{"formula": "Zr6O2N", "sg": "Pnnm", "case": "interstitial Zn", "xc": "r2SCAN", "binding energy of one added Zn atom [eV]": -2.42, "voltage for one added Zn atom [V]": -1.21, "volume that one added Zn atom takes up [Å³]": 18.0, "change of the cell's net moment with one Zn atom added [μB]": 0.00}